Computed values

formula; case; functional; remark; result
α-cristobalite SiO2(101) with 4.9 single silanols per nm²; band of the symmetric C-H stretch of CH3 bonded to two Al (one mode per cell) at the reacting site after the step O-SiMe3* + Al2Me6 → O-Al2Me5* + SiMe4 (earlier: SiMe3(NMe2) binds at O-H and loses NMe2 as HNMe2), 1.6 nm² cell; DFT-PBEsol; "not checked against measurements; the product may have lower forms; rough, from few k-points"; in-plane infrared intensity Ix + Iy per cell 14 km/mol
hydroxylated m-HfO₂(-111) (2.3 terminal OH and 2.3 μ-OH per nm²); "band of the O-H stretch of hydrogen-bonded OH bonded to two Hf (the highest in wavenumber of 3 such; one mode per cell) at the reacting site after the step O-H* + TaCl5 → O-TaCl4* + HCl, supercell cross-section 1.3 nm²"; r2SCAN+rVV10; "not checked against measurements; the product may have lower forms"; infrared band strength per cell for out-of-plane polarisation 260 km/mol
a-Si₃N₄ surface (4.3 NH₂ nm⁻², 4.3 NH nm⁻²); "band of the Hf-N stretch of N bonded to two C and Hf (mixed with the torsion of CH3 bonded to N; one mode per cell) at the reacting site after the step N-H* + Hf(NMe2)4 → N-Hf(NMe2)3* + HNMe2, supercell cross-section 1.2 nm²"; rev-vdW-DF2; "not checked against measurements; one small patch, and a learned potential made the glass; the product may have lower forms; less sure, as it couples to atoms that were held"; infrared band strength per cell for out-of-plane polarisation 5.1 km/mol
H-terminated Si(110) (apart from the reaction site); band of the Si-H stretch of SiH bonded to three Si (2 modes per cell) beside the reacting site before the step PH3(g) → PH2* + H* (at two bonded surface atoms (bare Si and bare Si)), supercell cross-section 1.3 nm²; r2SCAN+rVV10; not checked against measurements; infrared band strength per cell for out-of-plane polarisation 21 km/mol
amorphous InGaZnO4 with 6.9 OH per nm²; "band of the Ga-F stretch of F bonded to Ga and W (mixed with the W-O stretch of OH bonded to Ga and W; one mode per cell) at the reacting site before the step O-WF5* + H2O → O-WF4(OH)* + HF (earlier: WF6 binds at O-H and loses F as HF), 1.2 nm² cell"; rev-vdW-DF2; "not checked against measurements; one small patch, and a learned potential made the glass"; infrared band strength per cell for out-of-plane polarisation 6.9 km/mol
Mo(110) with a (2×1) half-layer of O in threefold hollows; "band of the rock of NH2 bonded to two Mo (mixed with the twist of NH2 bonded to two Mo; the higher in wavenumber of 2 such; one mode per cell) at the reacting site after the step NH3 → NH2* + H* (NH3 dissociates at a bond to H), supercell cross-section 1.1 nm²"; rev-vdW-DF2; "not checked against measurements; the product may have lower forms"; infrared band strength per cell for out-of-plane polarisation 0.0 km/mol